First-principles data

## Sm2MnTiO6 (P21/c)
derived from Berry phases for the Born charges (r2SCAN+U) results
largest principal Born effective charge of Ti: 5.79 e